PbS [P63/m]; r²SCAN shifted to the HSE06 gap + SOC; refractive index at 589 nm (across c): 3.92; refractive index at 589 nm (along c): 4.24 [measured: PbS (Fm-3m): refractive index 4.3 (at 632 nm, 298 K); PbS (galena, Fm-3m): refractive index 4.3 (at 589 nm)]